Calculations on S₂F₂(g) + e⁻ → SF⁻(g) + SF(g) (parent molecule: disulfur difluoride) with B2GP-PLYP-D3(BJ)//ωB97X-D3(BJ) (remark: not checked against measurements) yield a thermochemical threshold energy at 0 K of 1.04 eV. Calculations on the gas-phase EI fragmentation pathway PbCl₃ + e⁻ → PbCl₂ + Cl⁺ + 2e⁻ with CCSD(T)//ωB97X-D3(BJ) (remark: not checked against measurements) yield a thermochemical threshold energy at 0 K of 13.87 eV. Calculations on ion-pair production in the gas phase (e + HfCl₂(OH) → HfCl₂⁺ + OH⁻ + e) with PBE0-D3(BJ)//ωB97X-D3(BJ) (remark: not checked against measurements) yield a thermochemical threshold energy at 0 K of 11.48 eV. Calculations on the gas-phase dissociative electron attachment e⁻ + MoO2Cl(NEt2) → MoO2(NEt2)⁻ + Cl with r²SCAN-D4//ωB97X-D3(BJ) (remark: not checked against measurements) yield a thermochemical threshold energy at 0 K of 3.14 eV. With ωB97M-V//ωB97X-D3(BJ), we obtain for the gas-phase DEA channel MoO₂(NH₂) + e⁻ → MoO₂⁻ + NH₂ (remark: not checked against measurements) a thermochemical threshold energy at 0 K of 2.10 eV. With r²SCAN-D4//ωB97X-D3(BJ), we obtain for the gas-phase dissociative ionization e⁻ + In(SiMe3)Cl2 → InCl2 + SiMe3⁺ + 2 e⁻ (remark: not checked against measurements) a thermochemical threshold energy at 0 K of 8.93 eV. With r²SCAN-D4//ωB97X-D3(BJ), we obtain for the electron-attachment-induced fragmentation of vapor-phase LaCl₂I into LaCl₂⁻ and neutral I (remark: not checked against measurements; includes a large, rough spin-orbit shift) a thermochemical threshold energy at 0 K of 2.63 eV. With r²SCAN-D4//ωB97X-D3(BJ), we obtain for dissociative electron capture by gaseous TeO₂F to give TeOF + O⁻ (remark: not checked against measurements) a thermochemical threshold energy at 0 K of 1.18 eV. Calculations on the gas-phase dissociative electron attachment e⁻ + SiCl3Br → SiCl2Br⁻ + Cl with PBE0-D3(BJ)//ωB97X-D3(BJ) (remark: not checked against measurements) yield a thermochemical threshold energy at 0 K of 1.62 eV. Calculations on the gas-phase dissociative electron attachment e⁻ + MoMe(CO)2 → MoMe(CO)⁻ + CO with B2GP-PLYP-D3(BJ)//ωB97X-D3(BJ) (remark: not checked against measurements; a ground state's spin is unsure) yield a thermochemical threshold energy at 0 K of 1.27 eV. Calculations on the gas-phase dissociative ionization e⁻ + SiH2(OMe2) → SiH(OMe2) + H⁺ + 2 e⁻ with ωB97M-V//ωB97X-D3(BJ) (remark: not checked against measurements) yield a thermochemical threshold energy at 0 K of 16.82 eV. With CCSD(T)//ωB97X-D3(BJ), we obtain for the gas-phase ion-pair formation e⁻ + BeS → Be⁺ + S⁻ + e⁻ (remark: not checked against measurements) a thermochemical threshold energy at 0 K of 10.44 eV. Calculations on the gas-phase dissociative ionization e⁻ + CH2=C=O → CH2C⁺ + O + 2 e⁻ (parent molecule: ketene) with CCSD(T)//ωB97X-D3(BJ) yield a thermochemical threshold energy at 0 K of 18.51 eV. Calculations on the gas-phase dissociative ionization e⁻ + As(OEt) → As + OEt⁺ (rearranged) + 2 e⁻ with B2GP-PLYP-D3(BJ)//ωB97X-D3(BJ) (remark: not checked against measurements) yield a thermochemical threshold energy at 0 K of 9.03 eV. Calculations on the gas-phase dissociative ionization e⁻ + ZrMe → Zr⁺ + CH3 + 2 e⁻ with ωB97M-V//ωB97X-D3(BJ) (remark: not checked against measurements; a ground state's spin is unsure; an atom's spin-orbit lowering may be too small) yield a thermochemical threshold energy at 0 K of 9.16 eV. With B2GP-PLYP-D3(BJ)//ωB97X-D3(BJ), we obtain for the gas-phase dissociative electron attachment e⁻ + Ta(O)Me3 → Ta(O)Me2⁻ + CH3 (remark: not checked against measurements) a thermochemical threshold energy at 0 K of 2.42 eV. Calculations on dissociative ionization of gaseous MnI(CO) by electron impact to give MnI + CO⁺ + 2 e⁻ with PBE0-D3(BJ)//ωB97X-D3(BJ) (remark: not checked against measurements) yield a thermochemical threshold energy at 0 K of 14.74 eV. With B2GP-PLYP-D3(BJ)//ωB97X-D3(BJ), we obtain for dissociative electron capture by gaseous ReO₃ to give ReO₂ + O⁻ (remark: not checked against measurements) a thermochemical threshold energy at 0 K of 5.36 eV. With B2GP-PLYP-D3(BJ)//ωB97X-D3(BJ), we obtain for the gas-phase ion-pair formation e⁻ + SeH(SiMe3) → Se(SiMe3)⁺ + H⁻ + e⁻ (remark: not checked against measurements) a thermochemical threshold energy at 0 K of 11.07 eV. Calculations on the gas-phase dissociative ionization e⁻ + P2 → P⁺ + P + 2 e⁻ (parent molecule: diphosphorus) with r²SCAN-D4//ωB97X-D3(BJ) (remark: not checked against measurements) yield a thermochemical threshold energy at 0 K of 15.44 eV. With B2GP-PLYP-D3(BJ)//ωB97X-D3(BJ), we obtain for the gas-phase DEA pathway from H₂NCH₂CH₂NH₂ to the fragment anion NH₂⁻ and its neutral counterpart NH₂CH₂CH₂ (parent molecule: ethylenediamine) (remark: not checked against measurements) a thermochemical threshold energy at 0 K of 2.91 eV. Calculations on the gas-phase dissociative electron attachment e⁻ + PtMe3(OH) → PtMe2(OH)⁻ + CH3 with r²SCAN-D4//ωB97X-D3(BJ) (remark: not checked against measurements) yield a thermochemical threshold energy at 0 K of -0.08 eV. With ωB97M-V//ωB97X-D3(BJ), we obtain for the gas-phase dissociative ionization e⁻ + PCl2(OiPr) → PCl2⁺ + OiPr + 2 e⁻ (remark: not checked against measurements) a thermochemical threshold energy at 0 K of 12.36 eV. Calculations on the gas-phase electron-impact dissociative ionization e + Mo(CO)₅(N₂) → Mo(CO)₄(N₂)⁺ + CO + 2e with ωB97M-V//ωB97X-D3(BJ) (remark: not checked against measurements; far from the other functionals) yield a thermochemical threshold energy at 0 K of 9.17 eV. Calculations on the gas-phase ion-pair formation e⁻ + [Al(NMe2)3]2 → Al(NMe2)3⁺ + Al(NMe2)3⁻ + e⁻ with ωB97M-V//ωB97X-D3(BJ) (remark: not checked against measurements) yield a thermochemical threshold energy at 0 K of 9.95 eV. Calculations on the gas-phase ion-pair formation e⁻ + AlCl(NHtBu) → AlCl⁻ + NHtBu⁺ (rearranged) + e⁻ with PBE0-D3(BJ)//ωB97X-D3(BJ) (remark: not checked against measurements) yield a thermochemical threshold energy at 0 K of 6.94 eV. Calculations on the gas-phase ion-pair formation e⁻ + EtCOOH → CH2C(O)OH⁻ + CH3⁺ + e⁻ (parent molecule: propionic acid) with CCSD(T)//ωB97X-D3(BJ) (remark: not checked against measurements) yield a thermochemical threshold energy at 0 K of 11.72 eV. Calculations on the gas-phase dissociative ionization e⁻ + MoCl4(OiPr) → MoCl3(OiPr)⁺ + Cl + 2 e⁻ with ωB97M-V//ωB97X-D3(BJ) (remark: not checked against measurements) yield a thermochemical threshold energy at 0 K of 10.27 eV. With PBE0-D3(BJ)//ωB97X-D3(BJ), we obtain for the gas-phase dissociative electron attachment e⁻ + EtCOMe → CH3C(O)CH2 + CH3⁻ (parent molecule: 2-butanone) (remark: not checked against measurements) a thermochemical threshold energy at 0 K of 3.55 eV. Calculations on the gas-phase dissociative ionization e⁻ + MeN=CH2 → CH2NCH2 + H⁺ + 2 e⁻ (parent molecule: N-methylmethanimine) with CCSD(T)//ωB97X-D3(BJ) yield a thermochemical threshold energy at 0 K of 17.36 eV. Calculations on the gas-phase dissociative electron attachment e⁻ + SiH3(NH2) → SiH3⁻ + NH2 with B2GP-PLYP-D3(BJ)//ωB97X-D3(BJ) (remark: not checked against measurements) yield a thermochemical threshold energy at 0 K of 3.06 eV. With PBE0-D3(BJ)//ωB97X-D3(BJ), we obtain for the gas-phase dissociative ionization e⁻ + dmap → (CH3)2NCH2C(O)CH3⁺ + H + 2 e⁻ (parent molecule: 1-dimethylamino-2-propoxyl radical) (remark: not checked against measurements) a thermochemical threshold energy at 0 K of 8.18 eV.